Computed values

SrCa2Te3 (P-3m1), holes by HSE06 + SOC -> Seebeck coefficient (1e+21 cm⁻³ doping, 900 K) 65 uV/K
GeTeZr (#129), p-type transport by r2SCAN + SOC (remark: The undoped crystal's own electrons and holes change the coefficient by 10 μV/K or more up to 10²¹ per cm³ at 300 K, up to 10²¹ at 600 K and up to 10²¹ at 900 K, and the second set's often at heavier doping and lower temperature too. Those values, of which some even have their sign reversed, hang on the overlap, and on giving electrons and holes the same relaxation time. r2SCAN can close a real gap. HSE06 gives these bands no gap) -> Seebeck coefficient (1e+18 cm⁻³ doping, 900 K) 1 uV/K, Seebeck coefficient (1e+19 cm⁻³ doping, 900 K) 1 uV/K, Seebeck coefficient (1e+20 cm⁻³ doping, 900 K) 1 uV/K
As4GeHg2Si (#82), mobile electrons by HSE06 + SOC -> Seebeck coefficient (1e+18 cm⁻³ doping, 900 K) -97 uV/K, Seebeck coefficient (1e+19 cm⁻³ doping, 900 K) -90 uV/K
Al3B2Ru4 (#123), p-type transport by HSE06 + SOC -> Seebeck coefficient (1e+18 cm⁻³ doping, 900 K) 3 uV/K, Seebeck coefficient (1e+19 cm⁻³ doping, 900 K) 3 uV/K, Seebeck coefficient (1e+20 cm⁻³ doping, 900 K) 3 uV/K, Seebeck coefficient (1e+21 cm⁻³ doping, 900 K) 4 uV/K
CdC2H3PO3·H2O (#31), p-type transport by HSE06 + SOC -> Seebeck coefficient (1e+18 cm⁻³ doping, 900 K) 738 uV/K, Seebeck coefficient (1e+19 cm⁻³ doping, 900 K) 540 uV/K, Seebeck coefficient (1e+20 cm⁻³ doping, 900 K) 342 uV/K, Seebeck coefficient (1e+21 cm⁻³ doping, 900 K) 149 uV/K
O3SrTi (#11), mobile electrons by HSE06 + SOC (remark: The electrons are so heavy that they may hop rather than move in bands, which the calculation assumes) -> Seebeck coefficient (1e+18 cm⁻³ doping, 900 K) -874 uV/K, Seebeck coefficient (1e+19 cm⁻³ doping, 900 K) -676 uV/K, Seebeck coefficient (1e+20 cm⁻³ doping, 900 K) -478 uV/K, Seebeck coefficient (1e+21 cm⁻³ doping, 900 K) -283 uV/K
Bi2Pb2Se5 (#164), p-type transport by r2SCAN + SOC (remark: The undoped crystal's own electrons and holes change the coefficient by 10 μV/K or more up to 10¹⁸ per cm³ at 300 K, up to 10¹⁹ at 600 K and up to 10²⁰ at 900 K, and the second set's often at heavier doping and lower temperature too. Those values hang on the gap, and on giving electrons and holes the same relaxation time. r2SCAN usually makes a gap too narrow. HSE06 gives these bands a gap of 0.30 eV) -> Seebeck coefficient (1e+18 cm⁻³ doping, 900 K) 68 uV/K, Seebeck coefficient (1e+19 cm⁻³ doping, 900 K) 150 uV/K, Seebeck coefficient (1e+21 cm⁻³ doping, 900 K) 138 uV/K
Ba3Si2Sr (#26), p-type transport by r2SCAN + SOC (remark: The undoped crystal's own electrons and holes change the coefficient by 10 μV/K or more up to 10¹⁹ per cm³ at 600 K and up to 10²⁰ at 900 K, and the second set's often at heavier doping and lower temperature too. Those values, of which some even have their sign reversed, hang on the gap, and on giving electrons and holes the same relaxation time. r2SCAN usually makes a gap too narrow. HSE06 gives these bands a gap of 0.60 eV) -> Seebeck coefficient (1e+19 cm⁻³ doping, 900 K) 44 uV/K
Se5Ti (#63), mobile electrons by r2SCAN + SOC (remark: The undoped crystal's own electrons and holes change the coefficient by 10 μV/K or more up to 10¹⁹ per cm³ at 300 K, up to 10²⁰ at 600 K and up to 10²⁰ at 900 K, and the second set's often at heavier doping and lower temperature too. Those values hang on the gap, and on giving electrons and holes the same relaxation time. r2SCAN usually makes a gap too narrow) -> Seebeck coefficient (1e+18 cm⁻³ doping, 900 K) -3 uV/K
GeHfTe (#129), mobile electrons by r2SCAN + SOC (remark: The undoped crystal's own electrons and holes change the coefficient by 10 μV/K or more up to 10²¹ per cm³ at 300 K, up to 10²¹ at 600 K and up to 10²¹ at 900 K, and the second set's often at heavier doping and lower temperature too. Those values, of which some even have their sign reversed, hang on the overlap, and on giving electrons and holes the same relaxation time. r2SCAN can close a real gap. HSE06 gives these bands no gap) -> Seebeck coefficient (1e+21 cm⁻³ doping, 900 K) 1 uV/K
MoSSe (#187), p-type transport by r2SCAN + SOC (remark: The undoped crystal's own electrons and holes change the coefficient by 10 μV/K or more up to 10¹⁸ per cm³ at 600 K and up to 10¹⁹ at 900 K, and the second set's often at heavier doping and lower temperature too. Those values hang on the gap, and on giving electrons and holes the same relaxation time. r2SCAN usually makes a gap too narrow. HSE06 gives these bands a gap of 0.97 eV) -> Seebeck coefficient (1e+18 cm⁻³ doping, 900 K) 8 uV/K
AlC3Y3 (#51), mobile electrons by HSE06 + SOC -> Seebeck coefficient (1e+21 cm⁻³ doping, 900 K) 1 uV/K